With HSE, we obtain for Sr₂PtSe in P4/mmm, tetragonal (using the Ba₂PtSe cell parameters) a calculated band gap of 1.74 eV. Calculations on ordered ScP₀.₂₅As₀.₂₅Sb₀.₅ in P2/m, monoclinic with r2SCAN+SOC yield a calculated band gap of 0.00 eV. With GGA-PBEsol, we obtain for CrPd₂ in Fmmm, orthorhombic a calculated band gap of 0.00 eV. Calculations on KLaPo₂ in P6₃/mmc, hexagonal with GGA-PBEsol yield a calculated band gap of 1.34 eV. Calculations on silver selenogallate (AgGaSe₂) in P4̄m2, tetragonal with HSE yield a calculated band gap of 0.90 eV. As measured, AgGaSe2 (chalcopyrite, I-42d) has a band gap of 1.83 eV (300 K). With GGA-PBEsol, we obtain for BaMgZrSe₄ in P4/nbm, tetragonal (under biaxial strain of +2.4% in the (001) plane, other dimensions fixed) a calculated band gap of 2.41 eV. With mBJ, we obtain for ordered Mg₀.₄Zn₀.₆S in Imm2, orthorhombic a calculated band gap of 4.08 eV. Calculations on montroydite (mercury monoxide) in Pnma, orthorhombic with evGW0@r2SCAN yield a calculated band gap of 2.87 eV. As measured, it has a band gap of 2.21 eV (300 K). Calculations on Nb₂SnS₂Se₄ in P3m1, trigonal with rev-vdW-DF2 yield a calculated band gap of 0.00 eV. Calculations on η-Ti₃N₂ in R3̄m, rhombohedral with GGA-PBEsol yield a calculated band gap of 0.00 eV. Calculations on Na₂TaBiO₆ in R3, rhombohedral (P = 4 GPa) with v2-sregTM yield a calculated band gap of 1.85 eV. With GW (G0W0@r2SCAN), we obtain for stibnite (diantimony trisulfide) a calculated band gap of 1.71 eV. Experimentally, Sb2S3 (Pnma) has a band gap of 1.7 eV (antimonite). With DFT-LDA, we obtain for wurtzite cadmium monosulfide in P6₃mc, hexagonal a calculated band gap of 0.90 eV. Measurements on it find a band gap of 2.42 eV (hexagonal). Calculations on copper(I) tetracyanoborate (CuBC₄N₄) in P4̄3m, cubic (biaxially strained by +2.4% in the (111) plane) with HISS yield a calculated band gap of 5.41 eV. Calculations on Cs₃SO₄Br in P4̄3m, cubic with DD-RSH-CAM yield a calculated band gap of 8.04 eV. With DD-r2SCANH, we obtain for ordered KAlSe₁.₅Te₀.₅ in C2, monoclinic (using the Ag₂Al₂Se₃Te cell parameters) a calculated band gap of 3.50 eV.